[r2SCAN+rVV10] Si(110), with one H on each top Si atom, etch step (*Si)(*SiH)2SiI + I2(g) → (*SiH)2SiI2 + *SiI (I2 breaking the Si-Si back bond), 1.25 nm² cell (remark: its k-points omit Γ, so the gap may be too wide): theoretical electronic gap of the starting thin slab model, counting surface states = 2.07 eV
[HSE06-D3(BJ)//r2SCAN+rVV10] α-cristobalite SiO2(101) surface with 4.9 single silanol groups/nm², reaction O-AlMe(OiPr)* + OH → O-AlMe(OCMe2)* + H2O (hydrogen abstraction by a radical; following O-H* + AlMe2(OiPr) → O-AlMe(OiPr)* + CH4; the grafted Al is bonded to one O and one OH of the surface), periodic cell with a 1.63 nm² cross section: theoretical E_gap (thin slab, incl. surface states, before reaction) = 6.22 eV, energy of the slab's highest occupied state with respect to vacuum prior to reaction = -7.50 eV, slab LUMO energy relative to vacuum before the reaction step = -1.28 eV, theoretical E_gap (thin slab, incl. surface states, after reaction, any gas product removed) = 3.20 eV, E_HOMO − E_vac of the slab after the reaction step with any gaseous product removed = -4.60 eV, E_LUMO − E_vac of the slab after reaction, with any gaseous byproduct removed = -1.40 eV
[HSE06-D3(BJ)//r2SCAN+rVV10] (100)-oriented germanium (2×1 surface, 1 OH + 1 H on each dimer, all OH on one side of the dimer row), etch step (*Ge)2(*GeH)Ge(OH) + HCl(g) → (*Ge)(*GeH)GeCl(OH) + *GeH (HCl breaking the Ge-Ge back bond), Ge site (starting bonds O 1.80, Ge 2.44, Ge 2.45, Ge 2.52 Å) whose 2.45 Å bond is broken, cell area 1.28 nm² (remark: its k-points omit Γ, so the gap may be too wide; the saddle covers only a later part of the step): theoretical HOMO–LUMO gap of the thin slab at the transition state, including surface states = 1.67 eV
[HSE06-D3(BJ)//r2SCAN+rVV10] AlN(10-10) surface with one OH on every surface Al atom and one H on every surface N atom, etch step *Al + *NH + HCl(g) + H2O(g) → *Al-Cl + *NH-H + H2O(g) (HCl splitting its H-Cl bond over Al and NH, with H2O as the proton's relay), periodic slab with a lateral area of 0.93 nm² (remark: the saddle covers only a later part of the step; the surface is metastable, as it has a lower form): theoretical HOMO–LUMO gap of the thin slab at the transition state, including surface states = 5.47 eV
[HSE06-D3(BJ)//r2SCAN+rVV10] β-Si3N4(10-10) with 4.5 NH2 and 4.5 NH per nm², etch step (*N)3SiF + HCl(g) → (*N)2SiClF + *NH (HCl breaking the Si-N back bond), 1.32 nm² cell: theoretical electronic gap of the starting thin slab model, counting surface states = 4.86 eV, energy of the highest occupied state of the initial slab, referenced to vacuum = -5.67 eV, lowest unoccupied level of the slab relative to the vacuum level before reaction = -0.81 eV, theoretical HOMO–LUMO gap of the thin slab with the reaction products adsorbed, including surface states = 4.75 eV
[HSE06-D3(BJ)//r2SCAN+rVV10] otherwise H-covered diamond(111) surface, reaction PH2* → PH* + H* (decomposition of an adsorbed fragment; the group's H moves to a surface C atom that is two bonds from its site) at two neighbouring top atoms (C-PH2 and bare C), periodic cell with a 0.88 nm² cross section (remark: its k-points omit Γ, so the gap may be too wide): theoretical E_gap (thin slab, incl. surface states, before reaction) = 2.92 eV, energy of the slab's highest occupied state with respect to vacuum prior to reaction = -4.72 eV, slab LUMO energy relative to vacuum before the reaction step = -1.81 eV, theoretical HOMO–LUMO gap of the thin slab at the TS (including surface states) = 2.11 eV, theoretical HOMO–LUMO gap of the thin slab with adsorbed reaction products (including surface states) = 1.83 eV
[HSE06-D3(BJ)//r2SCAN+rVV10] hydroxylated α-Al2O3(0001), with 5.1 terminal OH and 5.1 bridging OH per nm², reaction O-H* + ZrCl4 → O-ZrCl3* + HCl (first ligand exchange), 1.37 nm² cell: theoretical E_gap (thin slab, incl. surface states, before reaction) = 6.73 eV, energy of the slab's highest occupied state with respect to vacuum prior to reaction = -8.36 eV, slab LUMO energy relative to vacuum before the reaction step = -1.63 eV, theoretical E_gap (thin slab, incl. surface states, after reaction, any gas product removed) = 5.27 eV, E_HOMO − E_vac of the slab after the reaction step with any gaseous product removed = -8.42 eV, E_LUMO − E_vac of the slab after reaction, with any gaseous byproduct removed = -3.15 eV
[r2SCAN+rVV10] otherwise H-terminated Si(001)-(2×1), reaction Ga(CH3)2* + H* → GaCH3* + CH4(g) (elimination from an adsorbed fragment; the group's CH3 leaves with the other site's H) at the two atoms of one dimer (Ge-Ga(CH3)2 and Ge-H), periodic cell with a 2.36 nm² cross section (remark: its k-points omit Γ, so the gap may be too wide): theoretical E_gap (thin slab, incl. surface states, before reaction) = 1.98 eV, theoretical HOMO–LUMO gap of the thin slab at the TS (including surface states) = 1.79 eV, theoretical E_gap (thin slab, incl. surface states, after reaction, any gas product removed) = 1.62 eV